Simulation summary

* AgIn3As2Te2 (P-4m2): DFT-HSE06 computed band gap 0.4 eV
* Ag3Ga (Pm-3m, #221): DFT (LDA) computed band gap 0.0 eV